| crystal | case | functional | remark | orders of magnitude by which uptake on Ru(0001) is faster than on Si3N4 at 150 °C | orders of magnitude by which uptake on Ru(0001) is faster than on Si3N4 at 250 °C | orders of magnitude by which uptake on Ru(0001) is faster than on Si3N4 at 350 °C |
|---|---|---|---|---|---|---|
| bare Ru(0001) versus amorphous Si3N4 with 4.3 NH2 and 4.3 NH per nm² | initial uptake of bis(ethylcyclopentadienyl)ruthenium after the inhibitor benzotriazole (100 Pa; a layer with a one-molecule gap in each cell wherever it stays), precursor at 10 Pa | transition-state theory on r2SCAN+rVV10 (no better than guessing on published processes) | this method missed its lab check on sticking probabilities; first steps on ideal surfaces, not a film's selectivity; one patch of a glass that a learned potential made; the slab has a lower form; this approach missed its lab check on selectivity; uptake on Ru(0001) may be too high | 28.0 | 23.7 | 20.7 |